## SrCs2Br2Cl2 in No. 24
r2SCAN+rVV10 results
density: 3.77 g/cm³
formation energy with respect to competing phases: 73 meV per atom
energy of cohesion: 3.66 eV per atom

## CoAgNa2F6 in No. 14
DFT (r2SCAN) results
density: 4.37 g/cm³
energy of cohesion: 3.84 eV per atom

## FeMnNiF6 in No. 149
r2SCAN+U results
density: 4.43 g/cm³
formation energy with respect to competing phases: 54 meV per atom

## NiCuKF6 in No. 129
r2SCAN+U results
density: 3.93 g/cm³
formation energy with respect to competing phases: 32 meV per atom
Fermi-level density of states: 0.12 per eV per atom

## MnAs2O5 in No. 1
r2SCAN+U results
density: 3.83 g/cm³
formation energy with respect to competing phases: 24 meV per atom

## Be5SrN4 in No. 82
DFT (r2SCAN) results
density: 3.88 g/cm³
energy of cohesion: 5.06 eV per atom

## Cu2SrB2C in No. 139
DFT (r2SCAN) results
density: 5.58 g/cm³
energy of cohesion: 5.01 eV per atom
Fermi-level density of states: 0.23 per eV per atom

## LuCs3Br6 in No. 14
r2SCAN+rVV10 results
density: 4.22 g/cm³
formation energy with respect to competing phases: 38 meV per atom
energy of cohesion: 3.67 eV per atom

## Ba4AsCl5 in No. 71
r2SCAN+rVV10 results
density: 3.71 g/cm³
formation energy with respect to competing phases: 50 meV per atom
energy of cohesion: 4.43 eV per atom

## AuTe2I in No. 51
r2SCAN+D3 results
density: 7.75 g/cm³
formation energy with respect to competing phases: -19 meV per atom
Fermi-level density of states: 0.08 per eV per atom

## CrAlK2F6 in No. 225
r2SCAN+U results
density: 3.19 g/cm³
formation energy with respect to competing phases: 177 meV per atom

## Laves phase CsBi2 in Fd-3m, no spin
DFT (r2SCAN) results
density: 7.81 g/cm³
energy of cohesion: 2.10 eV per atom
Fermi-level density of states: 0.442 per eV per atom

## TiOSe in R-3m
DFT (r2SCAN) results
density: 4.93 g/cm³
formation energy with respect to competing phases: 77 meV per atom
energy of cohesion: 5.59 eV per atom

## Bi4Te3 in P-3m1
r2SCAN+rVV10 results
density: 7.95 g/cm³
formation energy with respect to competing phases: 30 meV per atom
energy of cohesion: 2.70 eV per atom
Fermi-level density of states: 0.00 per eV per atom
measured: Bi4Te3 (pilsenite, R-3m): density 8.45 g/cm³

## OsCs2O4F2 in No. 146
DFT (r2SCAN) results
density: 4.33 g/cm³
formation energy with respect to competing phases: -1 meV per atom
energy of cohesion: 4.35 eV per atom

## Cr4K3O8 in No. 166
DFT-PBE results
density: 3.92 g/cm³
formation energy with respect to competing phases: 13 meV per atom
energy of cohesion: 4.79 eV per atom
Fermi-level density of states: 0.40 per eV per atom

## CuKSe in No. 194
DFT (r2SCAN) results
density: 4.18 g/cm³
energy of cohesion: 3.23 eV per atom

## Heusler GaMnCo2 in No. 225
DFT (r2SCAN) results
density: 8.80 g/cm³
energy of cohesion: 4.10 eV per atom
Fermi-level density of states: 0.60 per eV per atom

## AgCs2FrAt4 in No. 121
DFT (r2SCAN) results
density: 5.81 g/cm³
formation energy with respect to competing phases: 44 meV per atom

## LiH2PO4 in No. 1
r2SCAN+D4 results
density: 2.27 g/cm³
formation energy with respect to competing phases: 35 meV per atom
measured: LiH2PO4 (Pna21): density 2.03 g/cm³

## SnRh2Sm in No. 225
DFT-PBE results
density: 10.34 g/cm³
Fermi-level density of states: 1.24 per eV per atom

## MnCaCl4 in No. 88
r2SCAN+U results
density: 2.69 g/cm³
formation energy with respect to competing phases: 37 meV per atom

## In2Pd3W15 in No. 123
DFT (r2SCAN) results
density: 16.96 g/cm³
formation energy with respect to competing phases: 108 meV per atom
energy of cohesion: 6.87 eV per atom
Fermi-level density of states: 0.53 per eV per atom

## LuRh4B4 in P42/nmc
DFT (r2SCAN) results
density: 10.14 g/cm³
energy of cohesion: 6.27 eV per atom
Fermi-level density of states: 0.44 per eV per atom